EuOs2P2 (space group No. 139); r2SCAN meta-GGA; resistivity times mean free path along worst axis: 19.1 ×10⁻¹⁶ Ω m²; spin polarisation of current: -12 %
Hf2ZrCu (space group No. 123); r2SCAN meta-GGA; resistivity times mean free path along worst axis: 40.7 ×10⁻¹⁶ Ω m²
Sr4CuGa3 (space group No. 25); r2SCAN meta-GGA; resistivity times mean free path along worst axis: 73.0 ×10⁻¹⁶ Ω m²
Sc6AuAl3 (space group No. 11); r2SCAN meta-GGA; resistivity times mean free path along worst axis: 64.1 ×10⁻¹⁶ Ω m²; spin polarisation of current: -7 %
Pd14PtZn (space group No. 123); r2SCAN meta-GGA; resistivity times mean free path along worst axis: 9.68 ×10⁻¹⁶ Ω m²; spin polarisation of current: 0.0 %
Ca2NiRhGe4 (space group No. 38); r2SCAN meta-GGA; resistivity times mean free path along worst axis: 20.3 ×10⁻¹⁶ Ω m²
La4PtAgAu2 (space group No. 166); r2SCAN meta-GGA; resistivity times mean free path along worst axis: 14.8 ×10⁻¹⁶ Ω m²
Ca5Ag3 (space group No. 193); r2SCAN meta-GGA; resistivity times mean free path along worst axis: 25.5 ×10⁻¹⁶ Ω m²
Ti2NiRh5 (space group Pbam); r2SCAN meta-GGA; resistivity times mean free path along worst axis: 12.0 ×10⁻¹⁶ Ω m²
ZrTaRu2Si2 (space group No. 6); r2SCAN meta-GGA; resistivity times mean free path along worst axis: 52.7 ×10⁻¹⁶ Ω m²
SrCaNi4Ge2 (space group No. 187); r2SCAN meta-GGA; resistivity times mean free path along worst axis: 75.4 ×10⁻¹⁶ Ω m²
TbNiGe (space group No. 62); r2SCAN meta-GGA; resistivity times mean free path along worst axis: 21.9 ×10⁻¹⁶ Ω m²
YPd4Sn (space group No. 55); r2SCAN meta-GGA; resistivity times mean free path along worst axis: 23.5 ×10⁻¹⁶ Ω m²
Hf4In3 (space group No. 191); r2SCAN meta-GGA; resistivity times mean free path along worst axis: 47.3 ×10⁻¹⁶ Ω m²
Sr2Au4GeSb3 (space group No. 115); r²SCAN+rVV10; resistivity times mean free path along worst axis: 32.0 ×10⁻¹⁶ Ω m²
Pd4Pt4Zn (space group No. 139); r2SCAN meta-GGA; resistivity times mean free path along worst axis: 7.66 ×10⁻¹⁶ Ω m²
Ti4IrS8 (space group C2/m); r2SCAN meta-GGA; resistivity times mean free path along worst axis: 39.8 ×10⁻¹⁶ Ω m²
BaAuSn3 (space group I4mm); r2SCAN meta-GGA; resistivity times mean free path along worst axis: 75.4 ×10⁻¹⁶ Ω m²
BaAuIn5 (space group No. 123); r2SCAN meta-GGA; resistivity times mean free path along worst axis: 18.9 ×10⁻¹⁶ Ω m²
Ta3Rh (space group No. 123); r2SCAN meta-GGA; resistivity times mean free path along worst axis: 12.3 ×10⁻¹⁶ Ω m²
ordered Mg0.625Hg0.375 (space group No. 193); r2SCAN meta-GGA; resistivity times mean free path along worst axis: 18.5 ×10⁻¹⁶ Ω m²
ErAu3 (space group Pmmn); r2SCAN meta-GGA; resistivity times mean free path along worst axis: 20.3 ×10⁻¹⁶ Ω m²
Sr2NiRuO6 (space group P4/mnc); r²SCAN+U; resistivity times mean free path along worst axis: 37.9 ×10⁻¹⁶ Ω m²; spin polarisation of current: 100 %
La4AuAl (space group P21/m); r2SCAN meta-GGA; resistivity times mean free path along worst axis: 25.6 ×10⁻¹⁶ Ω m²
ordered Zr1.5Ti0.5Cu (space group No. 123); r2SCAN meta-GGA; resistivity times mean free path along worst axis: 20.7 ×10⁻¹⁶ Ω m²; spin polarisation of current: -9 %
Y4Ni2InSi4 (space group No. 12); r2SCAN meta-GGA; resistivity times mean free path along worst axis: 49.1 ×10⁻¹⁶ Ω m²
MgZr4Cu (space group No. 123); r2SCAN meta-GGA; resistivity times mean free path along worst axis: 49.5 ×10⁻¹⁶ Ω m²
ScIrIn2 (space group Cmcm); r2SCAN meta-GGA; resistivity times mean free path along worst axis: 18.2 ×10⁻¹⁶ Ω m²
La2Cu3ZnGa4 (space group No. 115); r2SCAN meta-GGA; resistivity times mean free path along worst axis: 17.9 ×10⁻¹⁶ Ω m²
YTa2Al4 (space group I4/mmm); r2SCAN meta-GGA; resistivity times mean free path along worst axis: 19.6 ×10⁻¹⁶ Ω m²
La5ZnPb3 (space group No. 193); r2SCAN meta-GGA; resistivity times mean free path along worst axis: 72.0 ×10⁻¹⁶ Ω m²; spin polarisation of current: 55 %
VAs (space group I41md); r2SCAN meta-GGA; resistivity times mean free path along worst axis: 192 ×10⁻¹⁶ Ω m²